Ge2SiS6 (C2/c) by r2SCAN+rVV10 -> hydrogenic donor binding energy 213.9 meV, hydrogenic donor radius 4.2 Å, static dielectric constant for point-charge screening 8.1
Hg4BeSe5 (I-4) by r2SCAN+rVV10 -> volume per atom 26 A^3/atom
CsSb (P212121), (011) surface by r2SCAN+rVV10 -> surface energy per unit area 0.2 J m-2
(301) La2Rh2Cd surface (P4/mbm) by LDA -> surface energy per unit area 1.1 J m-2
Ca4Nb2O9 (P2_1/c) by HSE -> computed minimum direct band gap 5.07 eV, density 4.25 g/cm³, E_compound − E_competing phases -37 meV per atom
ZnMoTeO6 (P2_12_12) by HSE -> computed band gap 4.1 eV
ordered TiSn0.25Si1.75 (P-1) by r²SCAN -> K0 124 GPa
Ca9Ge3O2 (P-3m1) by r²SCAN -> volume per atom 23 A^3/atom